Computed values

compound; symmetry; case; functional; surface formation energy [J m-2]; expt.
(210) Be₃ZnTe₄ surface; P-43m; terminated by half a layer of Be, with Te beneath; r2SCAN; 0.71; -
(023) Bi₄Ni₂Mg surface; Cmcm; Bi-terminated, with Bi, MgBi, Ni and NiBi beneath; r2SCAN+rVV10; 0.58; -
(001) Ba₂YbB₂O₆Cl surface; P2₁/m; Ba-terminated, with Cl beneath; r2SCAN; 0.36; -
(110) zircon-type holmium vanadate surface; -; terminated by 2 O, with HoV beneath; r2SCAN; 0.95; -
(10-110) TmTlS₂ surface; R-3m; S-terminated, with TlTm beneath; r2SCAN+rVV10; 0.56; -
(110) Al₂₀Cr₂U surface; Fd-3m; terminated by half a layer of CrAl, with 2 Al beneath; r2SCAN; 1.25; -
(110) metallic lead surface; Fm-3m; terminated by half a layer of Pb, with Pb beneath; r2SCAN; 0.35; Pb (fcc, Fm-3m): mean surface energy = 0.61 J/m² (value for 0 K)
(001) ZnCu₂SiSe₂S₂ surface; C2; terminated by half a layer of Zn, with Se beneath; r2SCAN; 0.60; -
(100) Cu₄Hf₃Si₄ surface; Immm; Cu4Hf3Si4-terminated, with Cu4Hf3Si4 beneath; r2SCAN; 1.97; -
(010) FeSrF₅ surface; P2₁/c; terminated by half a layer of F, with F beneath; r2SCAN+U; 0.43; -
(31-1) Pd₄Fe₃ surface; C2/m; Pd4Fe3-terminated, with Pd4Fe3 beneath; r2SCAN; 1.65; -
(10-10) Ir₂CaBa₃O₉ surface; P-3m1; terminated by half a layer of O, with O beneath; r2SCAN; 1.54; -
(10-11) Mg₂BaLi₂Si₂ surface; R-3m; Li-terminated, with Si beneath; r2SCAN; 0.60; -
CaV4O9; P4/n; (001) surface, ending in Ca over 4 O and 4 V; r2SCAN+U; 0.52; -
(11-1) VTiO₄ surface; P2₁/c; O-terminated, with TiVO₂ beneath; r2SCAN+U; 0.63; -
(010) β-barium metaphosphate surface; -; O-terminated, with P and 2 O beneath; r2SCAN; 0.40; -
fenaksite (FeNaKSi₄O₁₀); -; (01-1) surface, O-terminated, with Fe beneath; r2SCAN+U; 0.64; -
(01-12) PdCa₄O₆ surface; R-3c; terminated by half a layer of Ca, with O beneath; r2SCAN; 1.48; -
(111) holmium monosulfide surface; Fm-3m; terminated by half a layer of S, with Ho beneath; r2SCAN; 1.21; -
(110) MoMg₃N₄ surface; Pmn2₁; Mg-terminated, with N and Mg beneath; r2SCAN; 1.28; -
(001) lead(IV) oxide surface; Pnma; terminated by half a layer of O, with Pb, half a layer of O, 2 O, Pb, Pb, 2 O and 2 O beneath; r2SCAN; 0.59; -
(10-10) Sn₃Sr₉O₂ surface; P-3m1; terminated by half a layer of Sr, with SrSnO, 2 Sr and SrSn beneath; r2SCAN; 0.63; -
(100) PdZrSi surface; Pnma; Zr-terminated, with Pd beneath; r2SCAN; 2.43; -
(001) SiTe₃ surface; Pnma; terminated by 2 Te (out of SiTe₃), with SiTe (out of SiTe₃) and SiTe₃ beneath; r2SCAN+rVV10; 0.39; -